MoTiS3Te [P3m1], Sb substituting for S (site 1 of 3), 16.7% Sb by PBE+D3(BJ) -> total spin magnetic moment of the cell 0.573 μ_B, maximum local spin moment 0.215 μ_B
InAlS3 [R-3], Cl substituting for S, 1 in 18 by PBEsol (remark: doubtful: the moment doesn't fit the electron count, so bands are partly filled on this k-mesh) -> total spin magnetic moment of the cell 0.876 μ_B, maximum local spin moment 0.212 μ_B
alpha-Si3N4 [P31c], Ge substituting for N (site 4 of 4), 1 in 16 by revPBE+D3 -> total spin magnetic moment of the cell 1 μ_B, maximum local spin moment 0.186 μ_B
orthorhombic SnZnCdO4 [Pmma, no. 51], neutral Sn vacancy defect, 28-atom supercell by PBEsol (remark: doubtful: the moment doesn't fit the electron count, so bands are partly filled on this k-mesh) -> total spin magnetic moment of the cell 3.751 μ_B, maximum local spin moment 0.672 μ_B